* rhombohedral zirconium bromide ZrBr in R-3m: r2SCAN+rVV10 LSPR quality factor −ε′/ε″ (λ = 1550 nm) 0.00, spectral reflectance at 1550 nm 35 %, ΔR between polarizations at 1550 nm 6 points
* BiTe in P-3m1: r2SCAN+rVV10 LSPR quality factor −ε′/ε″ (λ = 1550 nm) 0.00, spectral reflectance at 1550 nm 54 %, ΔR between polarizations at 1550 nm 3 points
* orthorhombic scandium platinum phosphide ScPtP in Pnma: r2SCAN+rVV10 LSPR quality factor −ε′/ε″ (λ = 1550 nm) 0.00, spectral reflectance at 1550 nm 47 %, ΔR between polarizations at 1550 nm 6 points